Calculated properties

RbTiCl3 (Cmcm) by r²SCAN+U+rVV10 => highest magnetic moment on any atom 1.48 Bohr magnetons, spontaneous magnetization 0.00 T, energy of the lowest non-ferromagnetic order relative to the ferromagnetic state -134 meV per magnetic atom
Li2Cu2F7 (Cc) by r2SCAN => highest magnetic moment on any atom 1.03 Bohr magnetons, energy of the lowest non-ferromagnetic order relative to the ferromagnetic state -18 meV per magnetic atom